With PBEsol, we obtain for BaHSBr (P63mc) (remark: without LO-TO splitting) a highest zone-center phonon of 2614 cm-1.
Calculations on LiNa3Cs2AsP (Pm) with PBEsol yield a shear modulus (Hill average) of 5.77 GPa, a Young's modulus (Hill average) of 15.46 GPa, a highest zone-centre vibration of the computed cell of 297.3 cm⁻¹, an energy of mixing from Cs2Na3LiAs2 and Cs2Na3LiP2 in the Pm structure of 2.461 meV/atom, a Poisson's ratio (Hill average) of 0.339 and a longitudinal speed of sound in a polycrystal of 2.786 km/s.
Calculations on PtTaSe3Te (Cm) (-2.4% biaxial strain in the (100) plane) with LDA (remark: doubtful: the average over energy may be far from the value at the Fermi level itself, and can even change the other way) yield a density of states within about 0.2 eV of the Fermi level of 0.572 states/eV per atom.
With HSE06, we obtain for PtMgLaGe2 (I-4m2) (remark: without LO-TO splitting) a highest zone-center phonon of 305 cm-1.
With HSE06, we obtain for NiHfSrAs2 (I-4m2) (on the lattice of SrTiNiAs2) (remark: doubtful) a calculated band gap of 0.38 eV.
Calculations on AlMgBa (I4/mmm) with PBEsol yield a density of states within about 0.2 eV of the Fermi level of 0.699 states/eV per atom, a shear modulus (Hill average) of 15.07 GPa, a Young's modulus (Hill average) of 38.00 GPa, an elastic constant C11 of 60.21 GPa, an elastic constant C12 of 5.77 GPa and an elastic constant C13 of 18.34 GPa.
Calculations on GaY2N3 (Immm) with r2SCAN yield a volume of 13.1 Å³/atom.
Calculations on Al3Pt2Nb (P4/mmm) with PBEsol yield a volume of 15.0 Å³/atom.